Computed values

- ZrO2(-111) (monoclinic, clean surface), C atom (bonded to 3 H and C; one of 2 alike) of intact adsorbed AlMe2(OiPr), adsorbed at an areal density of 0.75/nm²: r2SCAN ΔSCF on r2SCAN+rVV10 geometries (remark: its lab check passed, but had no case like this) BE(C 1s) relative to E_vac of the surface prior to adsorption (single-line experimental calibration) 289.75 eV
- a single Pd adatom at an A step (with a square microfacet) of Ag(111): DFT (PBEsol) (remark: the same calculation in r2SCAN+rVV10 missed its lab check on barriers) activation energy for adatom hopping on the upper terrace 0.070 eV, activation energy for adatom hopping along the foot of the step 0.491 eV, step-edge crossing barrier for a downward hop, referenced to the adatom at the upper edge 0.763 eV, Ehrlich–Schwöbel barrier via hopping (saddle-point energy at the step minus that on the terrace) 0.671 eV, step-edge exchange barrier for downward transport, referenced to the adatom at the upper edge 0.213 eV, saddle-point energy for step descent by exchange relative to the terrace-diffusion saddle point 0.121 eV
- galena (PbS) in Fm-3m, Cl dopant on a S site (Cl(S)), Δμi = 0 for all elements, relative to the elemental phases: r2SCAN+rVV10 with HSE06 band edges (remark: not checked against measurements) energy of defect formation with the Fermi level at the gap centre -0.86 eV, lowest-formation-energy charge state at midgap 1 e
- oxygen interstitial close to the amorphous SiO2/amorphous InGaZnO4 interface, a-InGaZnO4, 4.7 Å from interface 1, neighbours 1 Ga + 1 In + 1 O at q = +2, 2 Ga + 2 In at q = -2: TASK (remark: one site in one model; the defect moves or rebonds away from this site; its depth differs with its charge; the same calculation in HSE06 missed its lab check) U_eff (q = +1) 0.01 eV
- 4H-CSi, complex of a vanadium dopant on a Si site and an As dopant on a Si site, 4H polytype, charge +1, spin 1/2, on the hexagonal site of Si and the quasi-cubic site of Si, about Cs symmetry, nucleus: V with 4 C at 1.94 to 2.02 Å, part of the defect and with the most spin: HSE06 hybrid DFT (remark: transition-metal guests' couplings missed their lab check; the orbital term is left out, and may be large) isotropic part of the ⁵¹V A tensor -65.8 MHz, ⁵¹V anisotropic hyperfine coupling constant b (A∥ = A_iso + 2b) 86.6 MHz
- dissociation of adsorbed TaF5 into adsorbed TaF4 and F on the H-covered, Si-terminated TaSi2(10-12) surface (13.8 H nm⁻²), surface cell area 1.53 nm²: r2SCAN+rVV10//rev-vdW-DF2 (remark: the same calculation in rev-vdW-DF2 missed its lab check on clean surfaces' barriers; the layer rearranges into a higher form than its reference, and a lower one may exist) ETS − EIS, with the adsorbed reactant as initial state 0.78 eV, ETS − E(gas-phase reactant) 0.10 eV
- Ir in Fm-3m, Co impurity on the (111) surface, vicinal (332) face without reconstruction, 12.5 Å terraces separated by close-packed B ledges (triangular microfacets), one Co solute per 8.1 Å of ledge, replacing an outermost-layer Ir atom at the centre of the terrace: RPBE on rescaled PBEsol geometries Co magnetic moment 1.7 μ_B
- the fourth transition state in the aqueous cleavage of the Si-N bond of Si(NH2)2(OH)-NHSiH3 (a cluster model of silicon nitride) by H3PO4, no further explicit waters, etchant at 1 mol/L, associative path; at this point: Si-N breaks: ωB97M-V/SMD//B3LYP-D4 Si-N Wiberg bond order (bond to the leaving group) 0.07, intrinsic atomic orbital (IAO) charge on the Si center 1.87 e, IAO atomic charge on the departing N atom -1.01 e
- manganese diffusion in bulk body-centered cubic molybdenum: r2SCAN meta-GGA (remark: this method missed its lab check) relative energy of substitutional Mn, referenced to the most stable Mn state there 0.00 eV, excess energy of the Mn_Mo–V_Mo defect complex over the most favorable Mn state there 2.98 eV
- HCOOH(a) → HCOO(a) + H(a) on Ru(0001) precovered with 1.3 2,3-dimethylbutadiene/nm², 1.59 nm² cell, dmbd: 2,3-dimethylbutadiene: optB88-vdW//rev-vdW-DF2 (remark: not checked against measurements) surface reaction energy ΔE, each adsorbate in its own cell -1.15 eV
- C in Fd-3m, complex of substitutional S and substitutional Ge (S(C)–Ge(C)), charge -1, spin 1/2, about Cs symmetry, nucleus: C with 4 C at 1.53 to 1.59 Å, 4.56 Å from the atom with the most spin: HSE06 hybrid DFT smallest-magnitude principal component of the carbon-13 HFC tensor 54.9 MHz, principal ¹³C hyperfine coupling constant of intermediate magnitude 55.8 MHz, largest-magnitude principal value of the ¹³C hyperfine tensor 55.9 MHz, core contribution to A_iso(¹³C) 1.70 MHz
- AsGa in F-43m, Ni_Ga at the As-core Lomer edge dislocation, Burgers vector 1/2⟨110⟩, line along ⟨110⟩, glide plane (001), core structure: 5/7 ring, one defect per 16.0 Å of line: HSE06 on r2SCAN geometries (remark: the same calculation in r2SCAN missed its lab check in Si; may be much too strong, as the cell's other dislocations add to the shear; includes the potential of a charged line, which depends on the cell; the crystal between the cell's cores is strongly sheared) dislocation binding energy of the defect with charge -1, positive if attractive 0.80 eV
- Si3Ti5 in P6_3/mcm, Mn5Si3-type, uniaxial tension along [0001], other stress components relaxed: r2SCAN meta-GGA (remark: run without spin, though a magnetic state lies lower at the highest stress; past the first instability in r2SCAN) tensile stress (true) at 10% extension 19.4 GPa, tensile stress (true) at 12.5% extension 22.1 GPa, tensile stress (true) at 15% extension 23.9 GPa, tensile stress (true) at 17.5% extension 25.1 GPa, tensile stress (true) at 20% extension 25.7 GPa, tensile stress (true) at 22.5% extension 25.8 GPa
- fourth intermediate in the aqueous cleavage of the Ge-O bond of GeF3-OSi(OH)3 (a cluster model of a silicate of Ge) by HCl, 3 further explicit waters, etchant at 1 mol/L, its parts already together, associative path; at this point: adduct: B3LYP-D4/C-PCM Ge–O distance to the leaving group 2.255 angstrom, new-bond length d(Ge–Cl) 2.223 angstrom, angle between the newly bound group and the leaving group at the reaction center 176 °
- α-cristobalite SiO2(101) with 4.9 single silanols per nm², band of the O-H stretch of hydrogen-bonded OH bonded to Si (one mode per cell) at the reacting site after the step O-H* + HfCl4 → O-HfCl3* + HCl, 1.6 nm² cell: r2SCAN+rVV10 (remark: the product may have lower forms) mean length of the bonds involved in the stretch 0.969 angstrom, longitudinal interatomic force constant (Cartesian IFC) of the bond 45.3 eV/Å², dHB(H···Cl) 2.26 angstrom
- initially clean Si(100)-p(2×2) with buckled dimers after adsorption of 5.1 I atoms per nm², 1.18 nm² surface cell: r2SCAN+rVV10 (remark: from a provisional projection) average I–Si ICOHP of added I bonded to 1 Si -5.55 eV, mean iodine–silicon bond order (ICOBI) for added iodine bound to 1 Si 0.97
- bare Pt(111) surface, Mo atom (in Cl3MoO; bonded to O and 3 Cl, and to Pt of the surface) of the adsorbed product of the step MoOCl4 → MoOCl3* + Cl*, adsorbed at an areal density of 0.94/nm²: RPBE ΔSCF on r2SCAN+rVV10 geometries (remark: its lab check passed, but had no case like this; the program warned about the relaxation's electronic state; its calibration, in a metal, may not carry over; the product may have lower forms; about the mean of a spin-split line; less sure for a transition metal in a compound) EB(Mo 3d5/2) (EF = 0, calibrated to one experimental line) 229.20 eV
- α-Al2O3 in R-3c, complex of a N dopant on an O site and a Ga dopant on an Al site (N(O)–Ga(Al)), defect charge of +3: r2SCAN meta-GGA (remark: such values missed their lab check) O 1s initial-state CLS (binding-energy scale, perfect-crystal reference) of one atom at a distance of 2.9 Å from the defect centre 1.39 eV, O 1s initial-state CLS (binding-energy scale, perfect-crystal reference) of one atom at a distance of 3.3 Å from the defect centre 0.89 eV, O 1s initial-state CLS (binding-energy scale, perfect-crystal reference) of one atom at a distance of 3.5 Å from the defect centre 1.37 eV
- S out-diffusion at Si-terminated ZrSi2(021), axes c < a < b, 1.6 S atoms/nm², from its most stable site 2.58 to 5.16 Å deep to that up to 2.58 Å deep: r2SCAN+rVV10 on rescaled rev-vdW-DF2 geometries (remark: not checked against measurements; metastable, as a structure with a displaced host atom lies over 1 eV lower; a lower route may have been missed; the saddle leads to a state with a displaced host atom; not the effective barrier, as the route passes a lower minimum that would trap the atom) energy of the saddle point relative to the starting site, without zero-point energy 0.14 eV
- splitting of surface-bound C2H6 into 2 surface-bound CH3 fragments on aluminum-terminated NiAl(100): RPBE//rev-vdW-DF2 ETS − EIS, with the adsorbed reactant as initial state 2.17 eV, ETS − E(gas-phase reactant) 2.25 eV
- thermal ALD of TiN on N/Ti-terminated TiN(100) from Ti(CH3)2Cp2, then NH3, then H2, doses: 10 Pa for 2 s then 100 Pa for 10 s then 100 Pa for 10 s, with 5 s purges: a mean-field microkinetic model on optB88-vdW//rev-vdW-DF2 (worse than guessing on published processes) (remark: this model missed its lab check; the model lacks some of a nitride's states, so a lack of growth may be false; the model has no sink for the precursor's carbon, so any that stays limits growth; no sign that the precursor is stable; the window has gaps) upper temperature limit of the ALD window (scanned from 50 to 400 °C) 400 °C
- polar orthorhombic (Pca21) HfO2 with Gd on 12.5% of the cation sites and F on 6.25% of the anion sites, stress-free, one quasi-random Hf28Gd4O60F4 cell, single domain, axis 1 the long one and 3 along the polarization as counted from fluorite: r2SCAN meta-GGA (remark: not checked against measurements) elastic stiffness C11 366 GPa, elastic stiffness C22 382 GPa, elastic stiffness C33 379 GPa, elastic stiffness C23 132 GPa, elastic stiffness C13 116 GPa, elastic stiffness C12 143 GPa
- amorphous GaZnO_x (Ga/Zn = 1/1), O atom (neighbours Ga at 1.83 Å (which has 4 O), Ga at 1.84 Å (4 O), Zn at 2.08 Å (4 O); 2.72 Å from the defect) at interstitial H (charge -1; as H on metal; nearest metals Zn at 1.7 Å, Zn at 1.8 Å, Ga at 3.0 Å, Ga at 3.1 Å and Ga at 3.1 Å): LAK on r2SCAN geometries (remark: such values missed their lab check; a learned potential made the glass; usually not the lowest form at this charge) C_Q(¹⁷O) 4.60 MHz, electric field gradient asymmetry parameter 0.62
- fluorinated bixbyite In2O3(111), with 10.1 F per nm², recoil ejection of InF from the surface, In at z_top − 1.32 Å (z_top = highest atom), InF kicked as one unit along the outward normal with its shared ligands, bonded to the surface via 2 In-O, 3 In-F and 1 F-In, A = 1.78 nm², T = 0 K: r2SCAN meta-GGA (remark: on a coarse k-mesh that may miss the band edges) calculated slab band gap before the recoil 1.49 eV
- breaking of the Si-O bond in Si(C(CH3)3)(OH)2-OSiH3 by H3PO4 in water (a low-k film or silane monolayer modelled as a cluster), associative attack at 1 molar etchant, with 3 more water molecules included explicitly: ωB97M-V/SMD//B3LYP-D4 (remark: this method missed its lab check) contribution of the gas-phase electronic energy to Δ‡G at T = 25 °C -20.9 kJ mol⁻¹, solvation contribution to the Gibbs free energy of activation (implicit solvent, 25 °C) 42.9 kJ mol⁻¹, ZPE contribution to ΔG‡ at 25 °C 14.4 kJ mol⁻¹, ΔH_therm contribution to ΔG‡(25 °C) -5.1 kJ mol⁻¹, −TΔS‡ at 25 °C 69.2 kJ mol⁻¹
- Al:CdS in the wurtzite (P6₃mc) structure at [Al] = 5.5×10²⁰ cm⁻³, i.e. 2.78% of the Cd sites, periodic supercell, dopant charge state q = 0, undoped r2SCAN+rVV10 cell parameters, site point group 3m: r2SCAN meta-GGA (remark: not checked against measurements) average first-shell distance around aluminum 2.290 angstrom, shortest Al nearest-neighbor distance 2.287 angstrom, longest first-neighbour distance around the aluminum atom 2.291 angstrom, distance of Al from the ideal lattice position 0.01 angstrom, average first-nearest-neighbor (1NN) distance at the host site prior to substitution 2.534 angstrom
- a shorted capacitor of monoclinic (P21/c) Hf0.5Zr0.5O2 (001) between Ni(001) electrodes, 8 cation planes thick, ordered alloy, clamped to the polar phase's lattice, twofold axis a along the polar phase's long axis, fcc Ni strained to fit the film, abrupt single-domain model, at the narrower of its two interfaces: r2SCAN+rVV10 (remark: not checked against measurements) interlayer spacing between the last cation layer of the film and the first electrode layer 2.58 angstrom, corrugation of the electrode plane nearest the film 0.38 angstrom, Q_Bader/A of the electrode's nearer half 0.60 e/nm², mean magnetic moment in the electrode's first plane 0.70 μB, mean O Bader charge (outermost O sites of the film) -1.25 e, Δz_max of the film's O beyond its outermost cations 1.12 angstrom
- Ge adatom on Al(110): RPBE (remark: the same calculation in r2SCAN+rVV10 missed its lab check on barriers) adatom migration barrier for hopping in the most favourable direction 0.658 eV, ΔE_hop, second easiest direction 0.720 eV, adatom–substrate atom exchange barrier 0.795 eV
- the gas-phase abstraction Al(CH3CH(CH3)O)(CH3)2 + F → Al(CH3CH(CH3)O)(CH2)(CH3) + HF: CCSD(T)//ωB97X-D3(BJ) enthalpy change of the reaction at 298 K -154.4 kJ mol⁻¹
- amorphous mixed oxide of indium, gallium and zinc in the atomic proportions 1:3:6, Zn atom (bonded to 4 O; 3.84 Å from the defect) at interstitial H (charge -1; as H on metal; nearest metals Zn at 1.7 Å, Ga at 1.7 Å, Zn at 2.5 Å, Zn at 2.9 Å and Zn at 3.1 Å): HSE06 on r2SCAN geometries (remark: such values missed their lab check; a learned potential made the glass; usually not the lowest form at this charge; the sign means little, as η is near 1) ⁶⁷Zn quadrupolar coupling constant C_Q 18.9 MHz
- Al substituting for W at the (114)[1-10] symmetric tilt grain boundary in C11b WSi2, substituting for W 0.6 Å from the boundary plane, one solute atom per 0.82 nm²: r2SCAN meta-GGA (remark: not checked against measurements) E_seg relative to a substitutional site in bulk WSi2 (negative if bound) -1.78 eV
- MgO, Mg vacancy (V(Mg)), total spin moment of 3 μB in the +1 charge state and 2 μB in the 0 charge state: HISS (remark: the carrier changes its orbital on the way; from an extrapolated curve; such barriers missed their lab check, and real ones can be far lower) classical barrier to hole trapping by the defect in charge state 0, from configuration-coordinate curves 0.06 eV